Calculated properties

[optB86b-vdW] beta-AuSe (space group C2/m, #12): magnetic moment per atom = 0.00 μB/atom